compound	theory	remark	dissociation energy D_0 [eV]
gas-phase fragmentation of the TiF3Cl⁻ anion to TiF3⁻ and atomic chlorine	ωB97M-V//ωB97X-D3(BJ)	not checked against measurements	5.05
gas-phase dissociation ZrCl3(NEt2)⁺ → ZrCl3⁺ + NEt2	ωB97M-V//ωB97X-D3(BJ)	not checked against measurements	3.38
gas-phase dissociation BMe3(NMe3)⁺ → BMe3 + NMe3⁺	ωB97M-V//ωB97X-D3(BJ)	not checked against measurements	0.25
dissociation of gaseous RhOBr2⁺ into RhBr2 and O⁺	ωB97M-V//ωB97X-D3(BJ)	not checked against measurements	6.87